Computed values

- Ge(100)-(2×1), with one H on each dimer atom, etch step (*Ge)2(*GeH)GeH + H2O(g) + H2O(g) → (*Ge)2(*GeH)Ge(OH) + H2(g) + H2O(g) (H2O replacing H, with a second H2O as the proton's relay), 1.28 nm² cell: r2SCAN+rVV10 length of the new Ge-O bond in the product 1.80 Å
- low-cristobalite SiO2(101) carrying 4.9 single (Q³) SiOH groups per 100 Å², reaction O-H* + GeCl4 → O-GeCl3* + HCl (first ligand exchange), 1.63 nm² supercell: r2SCAN+rVV10 length of the new Ge-O bond in the product 1.74 Å